{"formula": "O6 Pa1 Pu1", "sg": "I4/m", "xc": "DFT (r2SCAN)", "size of the spin moment per plutonium atom with spin-orbit interaction included [μB]": 0.96}
{"formula": "GdFeSb3", "sg": "Pbcm", "xc": "DFT (r2SCAN)", "size of the spin moment per gadolinium atom with spin-orbit interaction included [μB]": 7.09, "size of the spin moment per iron atom with spin-orbit interaction included [μB]": 2.57}
{"formula": "Cl7 Cs3 Sb1", "sg": "P4/mbm", "xc": "r2SCAN+rVV10", "size of the spin moment per antimony atom with spin-orbit interaction included [μB]": 0.18}
{"formula": "FeNiRhIr", "sg": "Pmm2", "xc": "DFT (r2SCAN)", "size of the spin moment per iron atom with spin-orbit interaction included [μB]": 3.12, "size of the spin moment per nickel atom with spin-orbit interaction included [μB]": 0.88}
{"formula": "Cs4 Np1 S4", "sg": "I-42m", "xc": "r2SCAN+rVV10", "size of the spin moment per neptunium atom with spin-orbit interaction included [μB]": 2.64}
{"formula": "Ir1 Ni9 Zn2", "sg": "P4/mmm", "xc": "DFT (r2SCAN)", "size of the spin moment per iridium atom with spin-orbit interaction included [μB]": 0.68, "net spin magnetisation including spin-orbit coupling [μB per formula unit]": 5.13}
{"formula": "Ca2 Mn1 O6 Sb1", "sg": "P2₁/m", "xc": "r2SCAN+U", "size of the spin moment per manganese atom with spin-orbit interaction included [μB]": 3.40}
{"formula": "Na2PbPuTe4", "sg": "P2/m", "xc": "r2SCAN+rVV10", "size of the spin moment per plutonium atom with spin-orbit interaction included [μB]": 4.41}
{"formula": "Fe3 Ir12 Ru1", "sg": "P4/mmm", "xc": "DFT (r2SCAN)", "size of the spin moment per iron atom with spin-orbit interaction included [μB]": 3.24}
{"formula": "Ag1 S8 Sn3 Tl2", "sg": "R3m", "xc": "r2SCAN+rVV10", "size of the spin moment per silver atom with spin-orbit interaction included [μB]": 0.24, "net spin magnetisation including spin-orbit coupling [μB per formula unit]": 1.00}
{"formula": "Fe7Pt", "sg": "Im-3m", "xc": "DFT (r2SCAN)", "size of the spin moment per platinum atom with spin-orbit interaction included [μB]": 0.59, "net spin magnetisation including spin-orbit coupling [μB per formula unit]": 20.06}
{"formula": "Mg2 Mo1 O6 U1", "sg": "R3", "xc": "r2SCAN+U", "size of the spin moment per uranium atom with spin-orbit interaction included [μB]": 0.95, "size of the spin moment per molybdenum atom with spin-orbit interaction included [μB]": 1.73, "net spin magnetisation including spin-orbit coupling [μB per formula unit]": 3.94}
{"formula": "Ag1 Sc2 Sn1", "sg": "P4/mmm", "xc": "DFT (r2SCAN)", "size of the spin moment per scandium atom with spin-orbit interaction included [μB]": 0.29}
{"formula": "K2Rh2USe6", "sg": "C2/m", "xc": "r2SCAN+rVV10", "size of the spin moment per uranium atom with spin-orbit interaction included [μB]": 1.72}
{"formula": "K4 Na1 Np3 O8", "sg": "R-3m", "xc": "r2SCAN+U", "size of the spin moment per neptunium atom with spin-orbit interaction included [μB]": 2.75, "net spin magnetisation including spin-orbit coupling [μB per formula unit]": 9.59}
{"formula": "Br5 Li1 Pu1 Rb2", "sg": "Cmc2₁", "xc": "r2SCAN+U", "size of the spin moment per plutonium atom with spin-orbit interaction included [μB]": 5.38, "net spin magnetisation including spin-orbit coupling [μB per formula unit]": 5.86}